DFT results

the reaction CH3OH* → CH3O* + H* on Ru(0001) precovered with 1.3 (EtCp) per nm², 1.59 nm² cell | optB88-vdW//rev-vdW-DF2 (remark: the same calculation in rev-vdW-DF2 missed its lab check on clean surfaces' barriers) | activation energy from the adsorbed reactant 0.58 eV | reverse barrier height, E_b,rev, from products at infinite separation on the surface 1.18 eV
the gas-phase ion-pair formation e⁻ + TaCl2(OEt) → TaCl2⁻ + OEt⁺ (rearranged) + e⁻ | r2SCAN-D4//ωB97X-D3(BJ) (remark: not checked against measurements; a ground state's spin is unsure) | thermodynamic threshold energy at 0 K 10.17 eV
amorphous In-Ga-Zn oxide (In:Ga:Zn = 1:3:6), O atom (bonded to 1 In, 2 Ga and 1 Zn at 1.84 to 2.11 Å), defect-free, quenched sample 3 | LAK on r2SCAN geometries (remark: such values missed their lab check; a learned potential made the glass) | ¹⁷O quadrupole coupling C_Q (eQV_zz/h) 2.93 MHz
otherwise hydrogen-saturated 2×1 silicon (001) surface, band of the antisymmetric B-H stretch of BH2 bonded to Ge and Si (one mode per cell) at the reacting site after the step BH3(g) → BH2* + H* (at the two atoms of one dimer (bare Si and bare Ge)), simulation cell of 2.4 nm² | PBEsol (remark: the product may have lower forms) | average interatomic distance in the bonds that stretch 1.214 Å
CCHC(C)O(ads) → CCC(C)O(ads) + H(ads) on the Mo(321) surface | RPBE//rev-vdW-DF2 (remark: not checked against measurements) | ΔE of reaction with adsorbates at infinite separation 0.04 eV
Si2N2O (Cmc21), P on Si's site, charge 0, spin 1/2, about C1 symmetry, nucleus: P with 1 O at 1.69 Å and 3 N at 1.70 to 1.81 Å, part of the defect and with the most spin | PBEsol on HSE06 geometries (remark: this charge is never the stable one) | atomic spin population (Voronoi partitioning) 0.432 electrons
decomposition step of surface-bound cyclic C(CHCH)CCHCHCH to cyclic C(CCH)CCHCHCH plus adsorbed H on Ir(211) | r2SCAN+rVV10//rev-vdW-DF2 (remark: the same calculation in rev-vdW-DF2 missed its lab check) | activation energy from the adsorbed reactant 0.59 eV
Cu_4/ML-MoS2 (ML = monolayer), minimum-energy configuration found, non-reacted with the surface | r2SCAN+rVV10 (remark: this method missed its lab check) | average adatom–adatom binding energy per atom of the cluster, isolated-adatom reference (positive = attractive) 0.64 eV | detachment energy of one atom to an isolated adatom 1.13 eV | energy per metal atom referenced to the bulk phase of the metal 1.72 eV | per-atom atomization energy of the supported cluster, to free atoms and the bare surface 2.42 eV | E_2 + E_2 − E_N (adsorbed clusters, N the total number of atoms) 1.56 eV
gas-phase ion-pair process e⁻ + Al(OH)2 → Al(OH)⁺ + OH⁻ + e⁻ | ωB97M-V//ωB97X-D3(BJ) (remark: not checked against measurements) | thermodynamic threshold energy at 0 K 10.52 eV
a-In–Ga–Zn–O with cation ratio In:Ga:Zn = 1:1:4, Zn atom (bonded to 4 O; 3.62 Å from the defect) at interstitial H (charge +1; as a hydroxyl; nearest metals Zn at 2.5 Å, In at 2.6 Å, Ga at 2.7 Å, In at 2.8 Å and Zn at 2.9 Å) | r²SCAN (remark: not checked against measurements; a learned potential made the glass; without the cell's charged background, about 0.2 eV higher per unit of positive charge; with the core hole its sign may differ) | ΔE_B(Zn 1s, initial state) with respect to the pristine-film Zn average -0.04 eV | Zn 1s BE shift (initial state only, same atom, defective minus pristine) 0.05 eV
monoclinic HfO2 (P21/c), H on O's site, threefold O site, charge -1, H relaxed off the site, no free-carrier scattering, averaged over directions | PBEsol (partly with r2SCAN force constants) + T-matrix and Boltzmann transport (remark: the same calculation in r2SCAN missed its lab check on dopants that give free carriers; the defect's scattering is probably a little low; the change in the bonds probably reaches beyond the atoms calculated; the host's anharmonic force constants fit less well than usual; rough, as an atom is too loosely held to be harmonic) | κ_ph (T = 300 K, n_def = 1 × 10¹⁷ cm⁻³) 13.1 W/m-K | phonon thermal conductivity at 300 K and a defect density of 1 × 10¹⁸ cm⁻³ 13.1 W/m-K | κ_ph (T = 300 K, n_def = 1 × 10¹⁹ cm⁻³) 12.7 W/m-K | lattice thermal conductivity at 300 K for a defect concentration of 1 × 10²⁰ cm⁻³ 10.1 W/m-K | κ_lat(300 K) at a defect concentration of 1×10²¹ cm⁻³ 5.31 W/m-K
IGZO (P2/m), Sn substituting for Ga neighboring F in an interstitial position (Sn_Ga–F_i), ordered cations, ground-state configuration in each charge state | r²SCAN (remark: not checked against measurements) | relaxation volume in charge state 0 14.1 Å3 | slope of the defect formation energy versus biaxial strain in the (001) plane (tensile positive) for charge state 0 -192 meV/% | slope of defect formation energy vs. axial tensile strain, uniaxial stress in the [100] direction, q = 0 -56 meV/%
perovskite BaSnO3, (001) film at +2% biaxial strain, space group Fmmm, pseudocubic axes a ≤ b | PBEsol (remark: the same calculation in r2SCAN+rVV10 missed its lab check; its symmetry isn't settled; the gap is narrow, which makes responses unsure; r2SCAN+rVV10 missed a lab check of how strain shifts anatase's soft mode) | relative contribution of the soft mode to the lattice dielectric constant along a 0.35 | soft-mode fraction of the ionic dielectric constant along b 0.39 | fraction of the c-axis ionic permittivity due to the soft mode 0.43
gas-phase dissociation CF3OCHF2⁺ → CHF2O⁺ (rearranged) + CF3, parent molecule: difluoromethyl trifluoromethyl ether | ωB97M-V//ωB97X-D3(BJ) (remark: not checked against measurements; the ion is at best metastable) | ΔE_diss(0 K) -0.80 eV
solid Co(C8H12)(C7H7O) (C8H12 has SMILES CC1=C(C)C(C)=C1C, C7H7O has SMILES CC([O-])=C1C=CC=C1), P-1 phase, molecular solid, 2 formula units in each primitive cell | PBE0-D4//rev-vdW-DF2 (remark: the same calculation in rev-vdW-DF2 missed its lab check on differences between like compounds) | sublimation energy at 0 K without ZPE 96.8 kJ mol⁻¹ | heat of sublimation at 298 K (approximated as static energy − 2RT) 91.8 kJ mol⁻¹ | D4 London dispersion contribution to the sublimation energy (no vibrations) 96.3 kJ mol⁻¹
unimolecular decomposition of SiH2FCl(g) to SiHFCl(g) and H(g) | PBE0-D3(BJ)//ωB97X-D3(BJ) (remark: not checked against measurements) | BDE at 0 K 3.77 eV